With HSE06, we obtain for ordered ZnTe0.25S0.75 (Pm, monoclinic) (remark: doubtful: the cells may differ in a second way, such as a distortion that only some of them made, so their differences needn't come from the stated change) a calculated smallest direct gap of 2.045 eV.

With LDA+SOC, we obtain for Rb2NiF6 (rubidium hexafluoronickelate(IV)) (Fm-3m, cubic) (on the lattice of Cs2NiF6) a calculated smallest direct gap of 1.695 eV.

Calculations on CsO3Cl (P21/m) with r2SCAN yield a calculated smallest direct gap of 6.090 eV.

Calculations on GaAlB3N5 (R3m) (at 10 GPa) with r2SCAN yield a calculated smallest direct gap of 4.015 eV.

Calculations on MgSeO4 (magnesium selenate) (Pmn21, orthorhombic) with HSE06 yield a calculated smallest direct gap of 5.659 eV and a hole mass (harmonic mean over directions) of 2.313 m_e.

With HSE12s, we obtain for ordered Si0.5Ge0.5 (P-4m2, tetragonal) (+3% uniaxial strain along [100]) a calculated smallest direct gap of 0.741 eV.

With HSE06, we obtain for SnHfSi2O8 (P2/m, monoclinic) (on the lattice of SnGeSi2O8) a calculated smallest direct gap of 3.961 eV.

Calculations on Li2BeGeSe4 (I-4, tetragonal) (on the lattice of Li2BeSiSe4) with WC yield a calculated smallest direct gap of 2.214 eV.

Calculations on ScInS2 (R-3m, rhombohedral) (-1% biaxial strain in the (0001) plane) with HSE06 yield a calculated smallest direct gap of 2.101 eV, an energy relative to the unstrained cell of 1.755 meV/atom and a mean in-plane stress, positive in tension of -1.122 GPa.

With GW (G₀W₀@r²SCAN), we obtain for SbNO (Cc, monoclinic) a calculated smallest direct gap of 3.454 eV.

With HSE06+D3, we obtain for ZrS2Br2 (C2/m, monoclinic) (+2% biaxial strain in the (001) plane, other dimensions held) a calculated smallest direct gap of 2.416 eV, an energy relative to the unstrained cell of 5.152 meV/atom and a mean in-plane stress, positive in tension of 1.561 GPa.

With r²SCAN+SOC, we obtain for LiCu3TiTe4 (P-43m) a calculated smallest direct gap of 1.516 eV.

Calculations on ordered Cd0.8Hg0.2Se (R3m, rhombohedral) (at 8 GPa) with LDA (remark: doubtful: the gap is so narrow that the bands may be crossed or inverted) yield a calculated smallest direct gap of 0.068 eV.

Calculations on ordered Sn0.5Si0.25Ge0.25O2 (I-4m2, tetragonal) with HLE17 yield a calculated smallest direct gap of 2.067 eV.

Calculations on BeCdZn2S4 (R3m, rhombohedral) (-3% biaxial strain in the (0001) plane) with r2SCAN yield a calculated smallest direct gap of 2.000 eV.

Calculations on MgTiO3 (magnesium titanate) (Pnma, orthorhombic) (on the lattice of MgSiO3) with DD-r²SCANH yield a calculated smallest direct gap of 4.665 eV. Experimentally, unstrained MgTiO3 (R-3) has a band gap of 3.7 eV (298 K).